DFT results

Al₅BaPd₂ (space group Immm), (0 1 0) facet, 7.3 Å film by r²SCAN+SOC (remark: doubtful: it includes the strain energy of another functional's geometry) → specific surface energy 1.17 J/m^2